[Ga(H2O)6]³⁺(aq) + C2H6O2(aq) ⇌ [Ga(C2H6O2)(H2O)4]³⁺(aq) + 2 H2O, ligand, in any protonation state: ethylene glycol by DLPNO-CCSD(T)/CBS//B3LYP-D4 plus ωB97M-V/SMD solvation with no outer waters (remark: the same calculation in ωB97M-V/SMD missed its lab check; the method's mean absolute error on like measurements is 9.5 log units) => log10 of the binding constant at 25 °C 0.5
ligand substitution [In(H2O)6]³⁺ + S2O3²⁻ → [In(S2O3)(H2O)5]⁺ + H2O in water, ligand, in any protonation state: thiosulfate by LC-ωPBE-D3(BJ)/SMD//B3LYP-D4 with no outer waters (remark: the same calculation in ωB97M-V/SMD missed its lab check; the method's mean absolute error on like measurements is 8.8 log units) => log10 of the binding constant at 25 °C 18.8